First-principles data

learned potential, on a structure that it relaxed and DFT didn't gives the (001) surface of WMoC2 in Imm2 an E_ads(N) (MLIP relaxation and energy) of -1.29 eV.
r²SCAN gives B2Pt6Y in R-3m a D_calc of 15.44 g/cm3, a ΔE vs. competing phases of 43 meV/atom, a cohesive energy of the solid of 6.31 eV atom⁻¹ and a Fermi-level density of states of 0.37 per eV per atom.
r2SCAN+rVV10 gives BrCl2Gd in C2/m a calculated energy gap of 3.79 eV.
r²SCAN predicts that YAuSb in F-43m has a V/N of 25.9 Å^3/atom.
GW (G0W0 from r2SCAN) gives scheelite-type KTcO4 in I41/a (start: r²SCAN) a calculated energy gap of 6.35 eV.
r²SCAN gives Ba6P3Pt3Ra2 in R3 a D_calc of 6.92 g/cm3, a ΔE vs. competing phases of 36 meV/atom, a cohesive energy of the solid of 4.02 eV atom⁻¹ and a Fermi-level density of states of 0.61 per eV per atom.
r²SCAN predicts that Hf2CSe in P63/mmc has a formation energy from the elements of -1.31 eV atom⁻¹.
r²SCAN predicts that Cu2Pt13Zn5 in P2/m has a formation energy from the elements of -0.36 eV atom⁻¹.
r²SCAN gives V2Si2O9 in Pmn21 a formation energy from the elements of -2.68 eV atom⁻¹.
r²SCAN predicts that Ga3Rh in Cmcm has a D_calc of 8.31 g/cm3, a ΔE vs. competing phases of 0 meV/atom, a cohesive energy of the solid of 3.94 eV atom⁻¹ and a Fermi-level density of states of 0.30 per eV per atom.
HSE06+D3 gives Al2BrCu3Se4 in I-4m2 a calculated smallest direct band-gap energy Eg,dir of 2.03 eV, a D_calc of 5.01 g/cm3 and a ΔE vs. competing phases of 29 meV/atom.
r²SCAN gives an AcSiTl(001) slab in Imma (remark: perhaps lowered by a distortion) a surface formation energy of 0.63 J m-2.
r²SCAN gives the (100) surface of niobium(II) oxide (NbO) in Pm-3m a surface formation energy of 1.67 J m-2.
r²SCAN predicts that Bi2F8Zn in C2/m has a V/N of 14.4 Å^3/atom.
r2SCAN+rVV10 predicts that Br6K3Sc in R-3 has a V/N of 34.6 Å^3/atom.
r2SCAN+rVV10 gives CdHf2 in I4/mmm a formation energy from the elements of -0.10 eV atom⁻¹.
GGA-PBE gives CsPt4Zn2 in P4/mmm a net magnetization of 0.00 Bohr magnetons per atom.
r²SCAN gives BrClO2Y2 in R3m a formation energy from the elements of -3.33 eV atom⁻¹.
r²SCAN gives AlO12Rh2V3 in C2/m a formation energy from the elements of -2.19 eV atom⁻¹.
r2SCAN+rVV10 predicts that Cs2BiCuBr6 in Fm-3m has a D_calc of 5.14 g/cm3, a ΔE vs. competing phases of 12 meV/atom and a cohesive energy of the solid of 2.98 eV atom⁻¹.
GGA-PBEsol predicts that Pb3ZnTiGe4O14 in C2 has a D_calc of 6.65 g/cm3.
HSE (32% exact exchange) predicts that the Sn impurity in Al28Ga20N48 has a ΔE_mix (unstrained binary reference) of 11 meV per cation.
r²SCAN predicts that SrSc5Ru4 in P4/nmm has a formation energy from the elements of -0.46 eV atom⁻¹.
VASP (PBEsol with hybrid band edges) predicts that SnSe containing 10^19.9 Na atoms/cm³, grown at 295 °C and anion richness 1 (0 = anion-poor, 1 = anion-rich) has a decimal logarithm of the hole number density per cubic centimetre of 19.90, an acceptor ionisation energy of 0.00163 eV, a log₁₀ of the concentration of compensating charges in cm⁻³ of 15.53, a log10 concentration at the solubility limit (at./cm³) of 19.40 and a chemical potential excess over saturation of 0.137 eV.